Simulation summary

PBEsol gives a (0 1 0)-oriented Sn5CdSe6 surface [C2/m] (6.3-Å-thick slab) a surface energy of 0.5 J m-2. HSE06 predicts that the (110) surface of La3Ag4Sn2Ge2 [C2/m] (12.9 Å film) (remark: doubtful: it includes the strain energy of another functional's geometry) has a surface energy of 1.1 J m-2. optB88-vdW predicts that a (0 1 0)-oriented GeSiC surface [Cm] (5.0-Å-thick slab) (remark: doubtful: it includes the strain energy of another functional's geometry) has a surface energy of 1.4 J m-2. PBEsol gives a (10-11)-oriented Au2Pd surface [R-3m] (6.1-Å-thick slab) a surface energy of 1.5 J m-2. HSEsol gives a (1 1 0)-oriented NiIr3 surface [Pmmm] (4.4-Å-thick slab) (remark: doubtful: it includes the strain energy of another functional's geometry) a surface energy of 2.8 J m-2. r2SCAN predicts that a (1 0 0)-oriented Ga2Ni2Ca surface [P4/nmm] (8.2-Å-thick slab) has a surface energy of 1.2 J m-2. PBEsol gives a (1 0 1)-oriented Mo4BSi surface [P4/mcc] (9.2-Å-thick slab) a surface energy of 2.9 J m-2. r2SCAN gives a (0 1 0)-oriented GaCdCuS3 surface [Cm] (5.7-Å-thick slab) a surface energy of 0.5 J m-2. HSE06 predicts that a (1 0 0)-oriented AlGa3La surface [I4mm] (9.0-Å-thick slab) (remark: doubtful: it includes the strain energy of another functional's geometry) has a surface energy of 0.6 J m-2. HSE06 predicts that the (100) surface of KCdAs [P4/nmm] (6.8 Å film) has a surface energy of 0.4 J m-2. r2SCAN predicts that a (10-10)-oriented Al6FeGe2 surface [P-62m] (17.5-Å-thick slab) has a surface energy of 0.7 J m-2. HISS gives a (1 0 0)-oriented HgCd4S4Se surface [Imm2] (8.3-Å-thick slab) (remark: doubtful: it includes the strain energy of another functional's geometry) a surface energy of 0.4 J m-2. r2SCAN gives a (11-20)-oriented ordered Cd0.6Hg0.4Se surface [R3m] (4.3-Å-thick slab) a surface energy of 0.2 J m-2. r2SCAN predicts that the (100) surface of Ba2CuO3 [Immm] (3.8 Å film) has a surface energy of 0.7 J m-2. r2SCAN+rVV10 gives the (001) surface of CuNiSbS3 [P212121] (12.1 Å film) a surface energy of 0.5 J m-2. BEEF-vdW predicts that a (0 1 0)-oriented AgMo6 surface [Fmmm] (4.4-Å-thick slab) (remark: doubtful: it includes the strain energy of another functional's geometry) has a surface energy of 2.3 J m-2. LDA gives a (11-20)-oriented V4GeSiN2 surface [P-6m2] (5.9-Å-thick slab) (remark: doubtful: it includes the strain energy of another functional's geometry) a surface energy of 2.5 J m-2. r2SCAN predicts that a (10-10)-oriented PdHfAs surface [P-62m] (5.7-Å-thick slab) has a surface energy of 1.6 J m-2. r2SCAN+rVV10+SOC gives the (001) surface of SrPb2F6 [Immm] (18.6 Å film) a surface energy of 0.4 J m-2. PBEsol predicts that the (101) surface of W4Pt5Cu [P4/mmm] (10.8 Å film) has a surface energy of 2.9 J m-2. PBEsol predicts that a (11-20)-oriented BiLi2RbCl6 surface [R-3] (6.6-Å-thick slab) (remark: doubtful: the cells may differ in a second way, such as a distortion that only some of them made, so their differences needn't come from the stated change) has a surface energy of 0.2 J m-2. HSE12s predicts that a (0 0 1)-oriented NiIr2O6 surface [P4_2/mnm] (4.6-Å-thick slab) (remark: doubtful: it includes the strain energy of another functional's geometry) has a surface energy of 2.8 J m-2. PBEsol gives a (0 1 0)-oriented Ga2In3P2As3 surface [Cm] (4.1-Å-thick slab) a surface energy of 0.5 J m-2. PBEsol predicts that a (11-20)-oriented CsClF6 surface [R-3] (7.9-Å-thick slab) has a surface energy of 0.0 J m-2.